HSEsol gives the Au-Hg compound Au4Hg3 (space group Immm) a calculated band gap of 0.00 eV.
HSE06 hybrid DFT predicts that the lead zinc mercury telluride Pb2ZnHgTe4 (space group P2/m) (pressure: 6 GPa) has a calculated band gap of 0.00 eV.
HSE06 hybrid DFT predicts that TiWNi2Al4 (space group Pmm2) has a calculated band gap of 0.00 eV.
rev-vdW-DF2 predicts that ReW2S4Te2 (space group P3m1) has a calculated band gap of 0.00 eV.
B1WC gives SAsF3 (space group Pnma) a calculated band gap of 3.72 eV.
HSE06 hybrid DFT predicts that InGa3BP5 (space group R3m) (-1.5% biaxial strain in the (11-20) plane) has a calculated band gap of 0.89 eV.
When ZnS (P63mc) is measured, the band gap is 3.84 eV (6H). MN12-SX gives 6H-ZnS (space group P63mc) a calculated band gap of 3.13 eV.
DFT-LDA gives GaBN2 (space group Aem2) (pressure: 1 GPa) a calculated band gap of 2.51 eV.
r2SCAN meta-GGA gives the La-Y-Co-Ga compound LaY2Co4Ga2 (space group C2/m) (+2.25% [001] uniaxial strain) a calculated band gap of 0.00 eV.
HSE06 hybrid DFT predicts that the barium strontium titanium oxide BaSr2Ti3O9 (space group P4/mmm) ((100) in-plane biaxial strain of +1%, no out-of-plane cell relaxation) has a calculated band gap of 3.12 eV.
HSE06 hybrid DFT predicts that the barium aluminum tin arsenide Ba2AlSnAs (space group P21/m) (lattice parameters set to Ba2GaSnAs values) has a calculated band gap of 0.46 eV.
HSE06 hybrid DFT gives PbAg2SiO4 (space group I-4) a calculated band gap of 2.64 eV.